DFT results

According to PBEsol, Ga2Al2As3Bi (space group Pm, No. 6) (remark: doubtful: it includes the strain energy of another functional's geometry) has a formation energy of -0.18 eV per atom.
According to PBE, the (001) facet of Hg (space group Im-3m, No. 229) (7.6 Å film) has an ionization energy of 5.34 eV.
At the PBEsol level, W_{Zr} in HfZrCN (space group R3m, No. 160) (1 in 7) shows a substitution energy of 2.77 eV.
According to PBE, the (110) facet of CsCl-type MgRh (space group Pm-3m, No. 221) (6.6 Å film) has a mean distance to the nearest neighbour of 2.663 Å, a distance between the film's outermost nuclei of 4.501 Å and a shortest distance between two atoms of 2.621 Å.
According to PBE+D3(BJ), a two-dimensional (2D) nanosheet of ordered Zr0.5Ti0.5Br (space group P3m1, No. 156) (3 layers) (remark: doubtful) has a work function of 4.11 eV.
According to rev-vdW-DF2, a two-dimensional (2D) nanosheet of PbSiAsSb (space group R3m, No. 160) (1 layer) has a computed smallest direct gap of 0.892 eV.
At the SevenNet-0 (machine-learned potential) level, NaLiCuW2O8 (space group P1) shows a transverse speed of sound in a polycrystal of 2.281 km/s and an elastic Debye temperature of 330.5 K.
At the PBE level, the (100) surface of NbV (space group Cmmm) (4.8 Å film) shows a surface energy of 2.25 J/m².
As measured, InGaO3 (β-Ga2O3 type, C2/m) has a band gap of 3.3 eV (approximate). At the r2SCAN level, InGaO3 (space group R-3) shows a computed band gap of 2.43 eV.
At the LDA level, neutral Sn_{i} in SnMoS4 (space group P-6m2, No. 187) (24-atom cell) (remark: doubtful) shows a net spin moment of the cell of 0.000 μB.
According to optB86b-vdW, As_{Ge} (site 3 of 6) in ordered Si0.5Ge0.5 (space group Cm, No. 8) (1 in 18) (remark: doubtful: it includes the strain energy of another functional's geometry) has a substitution energy of 0.32 eV.
At the PBEsol level, Zn9Te8Cl (space group Cm, No. 8) (middle pair) (remark: doubtful) shows an interaction energy of the pair (negative for attraction) of 0.118 eV.